Task: estimate the PW91 result for a free-standing 2D crystal of rhombohedral MnBi2Se2Te2 (R-3m) (1 layer).
Answer: net magnetization 0.71 μ_B/atom

Task: estimate the DFT-PBEsol result for orthorhombic Y3BiO4S2 (Amm2).
Answer: formation energy from the elements -2.64 eV atom⁻¹

Task: estimate the DFT-PBEsol result for tetragonal IrPdGe (P4/nmm).
Answer: density of electronic states g(E) within roughly 0.2 eV on either side of the Fermi level 0.681 states/eV per atom

Task: estimate the HSE03 result for the (100) facet of tetragonal Sc3InN4 (I4/mmm) (11.3 Å film).
Answer: valence band maximum below the vacuum level 4.39 eV

When SiO2 (amorphous) is measured, the electron affinity is 0.9 eV (300 K, approximate).
Q: What does WC give for the (001) facet of moganite (silica) (3.4 Å film)?
A: The conduction band minimum below the vacuum level is 3.59 eV.

Q: What does DFT-PBE give for the (001) facet of tetragonal MgCuAs (P4/nmm) (6.3 Å film)?
A: The mean NN distance is 2.684 angstrom, the z_max − z_min of the slab's atomic positions is 3.750 angstrom and the smallest interatomic separation is 2.654 angstrom.

Task: estimate the SCAN result for a sheet of AuBr (P42/ncm) (3 layers).
Answer: valence band maximum below the vacuum level 5.41 eV

Task: estimate the LAK result for the (110) surface of Li4NH (I41/a) (5.1 Å film).
Answer: valence band maximum below the vacuum level 3.39 eV